We ran r2SCAN ΔSCF on r2SCAN+rVV10 geometries on a surface W atom (bonded to 10 W, and to F of the adsorbate; 0.1 Å above the adsorbate-free surface's top heavy atom; one of 3 alike) beside intact adsorbed SiF4 on bare W(110) surface (at a coverage of 0.88/nm²) (remark: its lab check passed, but had no case like this; partly dissociated, with a bond stretched by over 18%; at best metastable, as a reacted form is lower) and found that its core-level W 4f7/2 binding energy (from the Fermi level, calibrated to one measured line) is 31.52 eV, its core-level W 4f7/2 binding-energy shift (relative to the substrate's own line) is 0.12 eV, its initial-state part of the W 4f7/2 shift (relative to the substrate's own line) is 0.30 eV and its final-state (screening) part of the W 4f7/2 shift (relative to the substrate's own line) is -0.18 eV.